Simulation summary

According to DFT-HSE06, Sn replacing Zr in monoclinic Hf3Zr2C2N3 (C2/m) (1 in 6) has a density of states N(E) averaged over approximately EF ± 0.4 eV of 0.197 states/eV per atom.

At the DFT-HSE06 level, S replacing P (site 3 of 4) in monoclinic In7P4As2Sb (Cm) (1 in 12) shows a calculated E_LUMO − E_HOMO of 0.000 eV.

According to DFT-PBEsol, a neutral Na vacancy in NaCd2GaO4 (I-42m) (40-atom cell) has a net spin magnetisation per cell of 0.920 μB and a largest on-site spin moment of 0.084 μB.

According to DFT-PBEsol, orthorhombic Ti3AuAl2 (Cmmm) has a bulk elastic modulus of 136 GPa.